Calculated properties

Q: What does PBEsol give for HfZrVS₆ (space group P3m1, No. 156)?
A: The maximum atom-resolved spin moment is 1.411 μ_B.

Task: estimate the AM05 result for LaNiO6Br (space group P312) (spins parallel).
Answer: maximum atom-resolved spin moment 1.472 μ_B

Q: What does WC give for cuprous ferrite (space group P6₃/mmc, No. 194) (UUDD spin arrangement)?
A: The maximum atom-resolved spin moment is 1.032 μ_B and the relative energy ΔE (FM start = 0) is 3.799 meV per Fe atom.
As measured, CuFeO2 (delafosite, R-3m) has an ordered moment of 4.4 μB (for Fe).

Q: What does HSE06+D3 give for CuAs₂O₆ (space group P1̄, No. 2)?
A: The maximum atom-resolved spin moment is 0.723 μ_B.

Task: estimate the HSE06 result for Sr₂HfNiO₆ (space group P4/mmm, No. 123) (under biaxial strain of -2.25% in the (110) plane).
Answer: maximum atom-resolved spin moment 0.920 μ_B

Q: What does SCAN give for TlMnF3 (space group Pm-3m)?
A: The maximum atom-resolved spin moment is 4.571 μ_B.
Experiment gives it an ordered moment of 4.9 μB (cubic perovskite, for Mn, 4.2 K, neutron diffraction).

Q: What does r2SCAN+rVV10 give for Zn₂CrS₄ (space group Fmm2, No. 42)?
A: The maximum atom-resolved spin moment is 2.098 μ_B.

Q: What does MS0 give for nickel diphosphate (space group C2/m, No. 12)?
A: The maximum atom-resolved spin moment is 1.765 μ_B.

Task: estimate the r2SCAN result for Sr₃CoNbO₇ (space group Aea2, No. 41).
Answer: maximum atom-resolved spin moment 2.870 μ_B

Q: What does SCAN give for Sc₂V₂O₇ (space group C2/m, No. 12) (in the ferromagnetic phase)?
A: The maximum atom-resolved spin moment is 1.026 μ_B.

Task: estimate the PBEsol result for spinel cobalt ferrite (under 3 GPa).
Answer: maximum atom-resolved spin moment 2.181 μ_B

Task: estimate the optB88-vdW result for nickel chlorostannate (space group R3̄, No. 148).
Answer: maximum atom-resolved spin moment 1.382 μ_B

Q: What does WC give for LiFeBr₂I₂ (space group C2, No. 5)?
A: The maximum atom-resolved spin moment is 3.529 μ_B.

Task: estimate the LDA result for RbMgCrI₆ (space group P312, No. 149).
Answer: maximum atom-resolved spin moment 2.822 μ_B

Q: What does HSE06 give for Cs₂FeBrF₆ (space group I4/mmm, No. 139) (uniaxial [110] strain of -2.4%)?
A: The maximum atom-resolved spin moment is 4.321 μ_B, the E_strained − E_unstrained is 1.816 meV/atom and the σ (uniaxial, tension positive) is -0.993 GPa.

Q: What does WC give for Rb₂NiF₄ (space group I4/mmm, No. 139) (120° spin spiral)?
A: The maximum atom-resolved spin moment is 1.691 μ_B and the magnetic energy difference E − E(FM start) is 0.018 meV per Ni atom.